According to DFT-PBE, monoclinic Mg4SSeTe2 [No. 6] has a mean distance between the magnesium site and the 4 closest atoms of 2.679 angstrom.

According to DFT-PBE, AgMgAsS3 [Cc] has a mean distance between the magnesium site and the 4 closest atoms of 2.489 angstrom.